Simulation summary

SevenNet-l3i5 (machine-learned potential) gives W₃AlN₄ in Fmm2, No. 42 an average volume per atom of 10 Å³/atom. MACE-MPA-0 (machine-learned potential) predicts that V₇Pt in I4/mmm, No. 139 has an enthalpy of formation of -0.2 eV atom⁻¹. PET-OMat-S (machine-learned potential) gives MnCo₃Al₂ in P3̄m1, No. 164 (under uniaxial strain of +3% in the [0001] direction) an E_strained − E_unstrained of 9.672 meV per atom and a uniaxial normal stress (compression negative) of 8.592 GPa. GGA-PBEsol gives ordered In₁.₅Ga₁.₅NAs₂ in P3m1, No. 156 a G_VRH of 36.37 GPa, a Young's modulus E in the Hill approximation of 94.36 GPa, an elastic constant C11 of 127.1 GPa, an elastic constant C12 of 51.75 GPa, an elastic constant C13 of 47.50 GPa and an elastic constant C33 of 152.2 GPa. GGA-PBEsol gives Ta2Se5 in C2/c an enthalpy of formation of -0.5 eV atom⁻¹. PET-MAD-S 1.6 (machine-learned potential) gives Be2Hf in P6/mmm an average volume per atom of 13 Å³/atom. r²SCAN gives Mo₃Ir₂Ni in P6̄m2, No. 187 a N(E) within ~0.2 eV of EF of 0.855 states/eV per atom, a G_VRH of 108.5 GPa, a Young's modulus E in the Hill approximation of 289.9 GPa, an elastic constant C11 of 422.3 GPa, an elastic constant C12 of 273.9 GPa and an elastic constant C13 of 186.8 GPa. HSE06 gives Cd4GeSiO8 in P2/m (+2.4% biaxial strain in the (010) plane) an effective mass of electrons of 0.21 m_e. r²SCAN predicts that BaSrAu4Sn4 in P4mm (remark: doubtful: the k-mesh, or the interpolation on it, may be too coarse) has a N(E) within ~0.2 eV of EF of 0.434 states/eV per atom. vdW-DF2 predicts that CsRbSnI₆ in P4₂/mmc, No. 131 has an enthalpy of formation of -1.2 eV atom⁻¹. HISS predicts that FeCo2Ir2ZnGa2 in P4mm has a magnetic moment per atom of 0.9 μ_B/atom. r²SCAN predicts that Li₆Cu₂In in Immm, No. 71 has an average volume per atom of 15 Å³/atom.